Computed values

AgPd2S3 (P-3m1, trigonal) by G₀W₀@r2SCAN -> smallest direct quasiparticle gap from G0W0 on top of r2SCAN 0.50 eV, smallest vertical gap minus band gap by single-shot GW on r2SCAN orbitals 0.14 eV